Calculated properties

Si(111) with a single hydrogen atom chemisorbed on each first-layer silicon atom, etch step (*Si)3Si(NH2) + HF(g) → (*Si)2SiF(NH2) + *SiH (HF breaking the Si-Si back bond), 1.15 nm² surface cell by r²SCAN+rVV10 (remark: not checked against measurements) -> energy of adsorption before reaction (negative = favourable) -0.54 eV, reaction energy ΔE_r (product relative to isolated reactants) -0.42 eV